Simulation summary

## Sr₄HfP₄ in P4̄3n
r2SCAN+rVV10 results
m*_DOS (electrons): 1.0 m₀
conduction band effective density of states Nc at room temperature: 2.6e+19 cm⁻³
gap to the next-higher conduction band: 0.00 eV
hole effective mass: 3.0 m₀
DOS effective mass m*_DOS (holes): 5.5 m₀
hole effective density of states (Nv) at room temperature: 3.3e+20 cm⁻³

## TlBe2(BO3)F2 in R32
r2SCAN results
m*_DOS (electrons): 0.60 m₀
conduction band effective density of states Nc at room temperature: 1.2e+19 cm⁻³
gap to the next-higher conduction band: 3.15 eV
hole effective mass: 5.6 m₀
DOS effective mass m*_DOS (holes): 15 m₀
hole effective density of states (Nv) at room temperature: 1.4e+21 cm⁻³

## Rb₂MgIBr₃ in Immm
r2SCAN+rVV10 results
m*_DOS (electrons): 0.39 m₀
conduction band effective density of states Nc at room temperature: 6.1e+18 cm⁻³
gap to the next-higher conduction band: 0.62 eV
hole effective mass: 1.2 m₀
DOS effective mass m*_DOS (holes): 2.4 m₀
hole effective density of states (Nv) at room temperature: 9.4e+19 cm⁻³

## RbTmGeTe₃ in P2₁/m
r2SCAN+rVV10 results
m*_DOS (electrons): 1.0 m₀
conduction band effective density of states Nc at room temperature: 2.6e+19 cm⁻³
gap to the next-higher conduction band: 0.65 eV
hole effective mass: 1.0 m₀
DOS effective mass m*_DOS (holes): 3.1 m₀
hole effective density of states (Nv) at room temperature: 1.4e+20 cm⁻³